Compound; Symmetry; Method; Crystallographic density D_x [g/cm^3]; Mean nearest-neighbour distance [angstrom]; Lattice parameter a [angstrom]; Lattice constant c [angstrom]; Average In-site bond length (14 nearest neighbors) [angstrom]
Mn2FeIn3; P4/mmm; GGA-PBEsol; 8.724; 2.799; 2.916; 22.84; 2.981